Computed values

formula  symmetry  case  functional  μ(Ag) [μB]
Co  Fm-3m  solute Ag on the (111) surface, unreconstructed, with the B step (close-packed, with a triangular microfacet), on the vicinal (332) surface with terraces 11.3 Å wide, one Ag per 7.3 Å of step, with Ag in place of a step-edge Co atom  GGA-PBEsol  0.0